Computed values

perovskite yttrium scandate(001) surface, 8.1 Å film | r²SCAN | surface formation energy 1.55 J m-2
KCrO2 in C2/m, Sn substituting for Cr, 1 in 8 | PBEsol | largest atomic spin magnetic moment 2.746 μB
rhombohedral Mn5Al8 | r²SCAN+rVV10 | heat of formation -0.18 eV atom⁻¹ [measured: formation enthalpy -40.8 kcal/mol (298 K)]
PdHgRh2O6 in Cmmm, F substituting for O (2-fold site), 1 in 18 | LDA | DOS within ~0.4 eV of EF 0.587 states/eV per atom
RbAlS2 in No. 5, neutral missing Rb atom (VRb), 32-atom cell | PBEsol | calculated max. energy gap near EF 3.354 eV | calculated E_LUMO − E_HOMO 0.000 eV
PdNi, (11-20)-oriented film, about 8 Å thick, with Fe for the outermost Pd | PBEsol | magnetic moment 0.97 μB/atom
TaNbMoP3 in Amm2, Hf substituting for Nb, 1 in 5 | r²SCAN | substitution energy -0.29 eV
LaCoC in No. 131, neutral H interstitial (H_i), 24-atom cell | r²SCAN | DOS within ~0.4 eV of EF 0.593 states/eV per atom
NbMnRh6 in No. 123, neutral missing Mn atom (VMn), 32-atom cell | PBEsol | DOS within ~0.4 eV of EF 0.998 states/eV per atom | spin polarization near EF 15.61 % | total spin moment per cell 8.039 μB | largest atomic spin magnetic moment 3.084 μB
RhGe4(10-10) surface in No. 152, 3.6 Å film | HISS | DOS within ~0.2 eV of EF 0.313 states/eV per atom
In2Al3P3As2 in Imm2, (100) surface, 8.1 Å film | r²SCAN | calculated minimum direct band gap 1.976 eV
ZrRhCuIn in No. 216 | PBEsol | bulk elastic modulus 157 GPa
AuInSn in Cm, Cd substituting for In (site 2 of 4), 1 in 12 | HSE06 | substitution energy 0.01 eV
Ge11Si5 in Cm, Sb substituting for Ge (site 8 of 11), 1 in 33 | PBEsol | calculated E_LUMO − E_HOMO 0.000 eV
SrPtAl6 in No. 123, Pd-on-Pt substitution (PdPt), 1 in 4 | SG4 | substitution energy 0.70 eV
CaMgMo2O8 in No. 89 | WC | Γ-point frequency of the computational cell's topmost phonon branch 845.0 1/cm
FrBe2BO3F2 in No. 155 | r²SCAN | cell length a 4.464 Å | cell length c 22.03 Å
Ti6GaC(11-20) surface in No. 148, 11.6 Å film | r²SCAN | work function φ 3.57 eV
Pt5Se9Te in No. 1, Nb-on-Pt substitution (NbPt) (site 5 of 5), 1 in 10 | rVV10 | substitution energy -0.23 eV
AuAgBiSe3(010) surface in No. 11, 8.2 Å film | r²SCAN | ionisation energy 5.11 eV
Ta5NbS8 in No. 6 | rMS-RPBEl (remark: doubtful: it includes the strain energy of another functional's geometry) | heat of formation -0.92 eV atom⁻¹
Co3Cu2Al8(110) surface in No. 65, 13.1 Å film | HSE06 (remark: doubtful: it includes the strain energy of another functional's geometry) | surface formation energy 1.51 J m-2
Sr6Y3CdAg5 in No. 26, middle pair | HSE12s | DOS within ~0.4 eV of EF 0.765 states/eV per atom
chalcopyrite cadmium silicon arsenide in No. 122 | vdW-DF2 | atomic volume 27.0 Å^3/atom
WSi(101) surface in No. 129, 11.0 Å film | rev-vdW-DF2 | calculated bandgap 0.00 eV
Sr4Mg3, (110)-oriented film, about 9 Å thick, with Ca for the outermost Mg | HSE06 (remark: doubtful: this k-mesh is coarse for a metal) | work function φ 2.62 eV
Ti2Ni in No. 227, Ir-on-Ni substitution (IrNi), 1 in 8 | OFR2 | DOS within ~0.4 eV of EF 1.276 states/eV per atom
Sr3Ca3Sn10 in No. 5 | r²SCAN | heat of formation -0.58 eV atom⁻¹
Hf3S3Se2Te, neutral Te on the S site (TeS) in a sheet, 36-atom cell | HSEsol | calculated max. energy gap near EF 1.052 eV | calculated E_LUMO − E_HOMO 1.052 eV
Ba9Ga4(001) surface in No. 87, 8.4 Å film | optB88-vdW (remark: doubtful: it includes the strain energy of another functional's geometry) | surface formation energy 0.46 J m-2
CePdSb2 in P4/nmm | r²SCAN (remark: doubtful: the average over energy may be far from the value at the Fermi level itself, and can even change the other way) | DOS within ~0.4 eV of EF 1.596 states/eV per atom
MgZn2Te3 in No. 36, neutral missing Te atom (VTe) (site 3 of 3), 24-atom cell, from the pure elements | PBEsol | energy of formation 3.06 eV